First-principles data

formula; system; method; remark; result
(101)-oriented alpha-cristobalite SiO₂ with a silanol number of 4.9 OH/nm2 (all single silanols); "reaction O-AlH2(NEtMe2)* + H2O → O-AlH(OH)(NEtMe2)* + H2 (co-reactant's ligand exchange; following O-H* + AlH3(NEtMe2) → O-AlH2(NEtMe2)* + H2; the grafted Al is bonded to one O of the surface), A_cell = 1.63 nm²"; r2SCAN+rVV10; charges from the smooth valence density; Bader charge of the reacting Al atom at the transition state 2.40 e
clean (110)-oriented AlAs surface; "reaction As(CH3)3(g) → As(CH3)2* + CH3* (dissociative adsorption; As(CH3)2 goes to the As atom and CH3 to the Al atom) at two bonded surface atoms (bare Al and bare As), A_cell = 1.36 nm²"; r2SCAN+rVV10; charges from the smooth valence density; "Bader charge of the reacting Al atom at the transition state 2.04 e; Bader charge of the reacting C atom at the transition state -0.65 e"
AlN(101̄0) surface without adsorbates; "reaction NH3(g) → NH2* + H* (dissociative adsorption; NH2 goes to the Al atom and H to the N atom) at two top atoms that face each other across a trough (bare Al and bare N), in-plane supercell area 1.23 nm²"; r2SCAN+rVV10; -; "Bader charge of the reacting Al atom at the transition state 2.50 e; Bader charge of the reacting H atom at the transition state 0.50 e"
amorphous Al₂O₃ film surface carrying 7.2 fluorine atoms per nm²; ligand transfer F* + Si(CH3)3(NMe2) → NMe2* + SiF(CH3)3, which hands NMe2 to a top Al atom (originally bonded to 2 O and 2 F), 1.11 nm² slab cell; r2SCAN+rVV10; "one patch of a glass that a learned potential made; the surface is metastable, as it has a lower form"; "Bader charge of the reacting Al atom at the transition state 2.59 e; Bader charge of the reacting F atom at the transition state -0.91 e; Bader charge of the reacting Si atom at the transition state 2.98 e; Bader charge of the reacting N atom at the transition state -1.43 e"